First-principles data

* monoclinic Cl7CoCs3 (P21/c): r2SCAN+U+rVV10 shifted to the HSE06 gap calculated absorption onset relative to the band gap 0.09 eV, optical absorption edge at 10 μm⁻¹ (direct transitions only) 1.39 eV, direct absorption coefficient at 589 nm 17 per μm, ideal solar cell efficiency η (thickness L = 0.5 μm, direct absorption) 30.0 %
* triclinic NiO12P3V2 (P-1): r2SCAN+U elastic constant C45 -8.0 GPa, elastic constant C46 1.4 GPa, elastic constant C56 3.8 GPa
* tetragonal Ca3PuTe4 (P4/mmm): r2SCAN+rVV10 number of 6d electrons per plutonium atom in filled states 2.1, number of 5f electrons per plutonium atom in filled states 5.7, barycentre of the filled part of the Pu 5f band referenced to the Fermi energy -0.63 eV, number of 5s electrons per tellurium atom in filled states 1.7, barycentre of the filled part of the Te 5s band referenced to the Fermi energy -11.98 eV, number of 5p electrons per tellurium atom in filled states 5.1
* rhombohedral Cr3Cu2S8Ti (R-3m): r²SCAN elastic constant C11 157 GPa, elastic constant C12 74.2 GPa, elastic constant C13 66.2 GPa, elastic constant C33 141 GPa, elastic constant C44 37.2 GPa, elastic constant C14 2.7 GPa